DFT results

Crystal  Symmetry  Case  Theory  Result
Ti2InN MAX phase  -  (10-11)-oriented surface, terminated by a half-occupied layer of N over In  DFT-r2SCAN  Δz of surface N (positive away from the slab center) -0.26 Å
monoclinic Ba1 Ge1 O5 Zr1  C2/c  (110)-oriented surface, terminated by O over Ba  DFT-r2SCAN  Δz of surface O (positive away from the slab center) -0.36 Å
tetragonal Bi2 Cl1 Nd1 O4  P4/mmm  (102)-oriented surface, terminated by O over O and Bi  DFT-r2SCAN  Δz of surface O (positive away from the slab center) -0.25 Å
β-GaAlO3  -  (100)-oriented surface, terminated by O over AlO  DFT-r2SCAN  Δz of surface O (positive away from the slab center) -0.04 Å
triclinic Cr7 O24 P6  P-1  (010)-oriented surface, terminated by O (out of CrO3) over CrO2 (out of CrO3) and P  r²SCAN+U  Δz of surface O (positive away from the slab center) -0.12 Å
orthorhombic La2S3 (lanthanum sesquisulfide)  Pnma  (100)-oriented surface, terminated by S over S and LaS  r²SCAN+rVV10  Δz of surface S (positive away from the slab center) -0.26 Å
tetragonal Bi1 O2 Sm2  I4/mmm  (103)-oriented surface, terminated by O over Sm2Bi  DFT-r2SCAN  Δz of surface O (positive away from the slab center) 0.01 Å
orthorhombic Au1 Cu2 Ga1  Pmmn  (100)-oriented surface, terminated by Au1 Cu2 Ga1 over Au1 Cu2 Ga1  DFT-r2SCAN  Δz of surface Cu (positive away from the slab center) -0.03 Å; Δz of surface Au (positive away from the slab center) 0.03 Å; Δz of surface Ga (positive away from the slab center) 0.14 Å
monoclinic Bi2 Rh1  P21/c  (100)-oriented surface, terminated by Bi over Rh  DFT-r2SCAN  Δz of surface Bi (positive away from the slab center) -0.10 Å
monoclinic V3S4 (trivanadium tetrasulfide)  C2/m  (110)-oriented surface, terminated by S over V, S, V, S and V  DFT-r2SCAN  Δz of surface S (positive away from the slab center) 0.06 Å
KNaEuNbO5  P4/nmm  (101) surface, ending in half a plane of Na over 2 O  DFT-r2SCAN  Δz of surface Na (positive away from the slab center) -0.18 Å
tetragonal Ag1 Ba1 Cu1 Sb2  P4/nmm  (001)-oriented surface, terminated by a half-occupied layer of Ag over Sb  r²SCAN+rVV10  Δz of surface Ag (positive away from the slab center) -0.46 Å